First-principles data

formula & space group & case & functional & result \\
\hline
Br3Cl3Cs2Sn2 & P4mm & uniaxially strained by -0.8% along [100] & SevenNet-l3i5 (machine-learned potential) & elastic strain energy 0.323 meV atom⁻¹; σ (uniaxial, tension positive) -0.342 GPa \\
stannite-type Cu2Se4SnZn & - & (001) in-plane biaxial strain of -1.2% & r2SCAN meta-GGA & elastic strain energy 1.613 meV atom⁻¹; average in-plane stress (tensile positive) -0.918 GPa \\
AlIrRuTi & P4mm & (110) in-plane biaxial strain of +3.6% & DFT (PBEsol) & elastic strain energy 45.09 meV atom⁻¹; average in-plane stress (tensile positive) 13.69 GPa \\
ordered PtSi0.25Ge0.75 & Pm & (010) in-plane biaxial strain of -1% & MACE-MPA-0 (machine-learned potential) & elastic strain energy 1.677 meV atom⁻¹; average in-plane stress (tensile positive) -1.668 GPa \\
AlMo2N6Zr3 & P3m1 & uniaxially strained by +3% along [0001] & PET-OMAD-S (machine-learned potential) & elastic strain energy 14.12 meV atom⁻¹; σ (uniaxial, tension positive) 14.82 GPa \\
As5In6N & P31m & (0001) in-plane biaxial strain of -1.2% & PET-OMat-S+D3(BJ) (machine-learned potential) & elastic strain energy 2.924 meV atom⁻¹; average in-plane stress (tensile positive) -1.528 GPa \\
CaF2 & P42/mnm & +3.6% (001) biaxial strain, out-of-plane dimension fixed & DFT (PBE) & elastic strain energy 15.84 meV atom⁻¹; average in-plane stress (tensile positive) 4.003 GPa \\
Br2Cu3O4Sr2 & I4/mmm & uniaxial [001] strain of +1%, laterally clamped & SevenNet-l3i5 (machine-learned potential) & elastic strain energy 0.218 meV atom⁻¹; σ (uniaxial, tension positive) 0.364 GPa \\
zinc-blende GaSb & F-43m & +3% uniaxial strain along [111], other dimensions held & DFT-LDA & elastic strain energy 7.679 meV atom⁻¹; σ (uniaxial, tension positive) 3.098 GPa \\
α-GeTe & - & (0001) in-plane biaxial strain of -2% & DFT-LDA & elastic strain energy 7.302 meV atom⁻¹; average in-plane stress (tensile positive) -2.284 GPa \\
Ge2Ni5Ru3Si2 & P3m1 & (0001) in-plane biaxial strain of +1.6% & MACE-MPA-0 (machine-learned potential) & elastic strain energy 7.419 meV atom⁻¹; average in-plane stress (tensile positive) 5.942 GPa \\
NbSi4W & C2/m & +2.25% (100) biaxial strain, out-of-plane dimension fixed & PET-OMat-S (machine-learned potential) & elastic strain energy 20.23 meV atom⁻¹; average in-plane stress (tensile positive) 9.331 GPa \\